Simulation summary

amorphous indium gallium zinc oxide with an atomic ratio of In:Ga:Zn = 3:1:1, random atom, pristine by HSE06 ΔSCF on r2SCAN geometries (remark: not checked against measurements; a learned potential made the glass) → avg. ΔBE(O 1s) (5 sites bonded to 3 In, vs. mean O BE of the defect-free film) -0.43 eV, site-averaged oxygen 1s core-electron binding energy shift (ΔCEBE) for the 7 sites bonded to 3 indium and 1 gallium atoms, relative to the oxygen mean in the defect-free film 0.30 eV, avg. ΔBE(O 1s) (4 sites bonded to 4 In, vs. mean O BE of the defect-free film) -0.04 eV, avg. ΔBE(Zn 2p) (8 sites, vs. mean Zn BE of the defect-free film) -0.10 eV, E_b(Zn 2p, lowest of 8 sites) − E_b(Zn 2p, defect-free film mean) -0.33 eV, Zn 2p BE shift vs. the defect-free film's Zn mean (highest of 8 sites) 0.11 eV
4H-SiC:As (P63mc, 1.56% of Si sites, [As] = 7.6×10²⁰ cm⁻³), periodic neutral impurity centers of 3m symmetry, pseudo-cubic site with a first shell of 4 C, pristine r2SCAN lattice vectors, non-SOC calculation by HSE06 on r2SCAN geometries (remark: this method missed its lab check; another form is close in energy, and other methods may prefer it) → E_F relative to the VB edge 3.367 eV, optical (conductivity) effective mass of electrons 0.433 m_e, unscreened plasma frequency 1.55 eV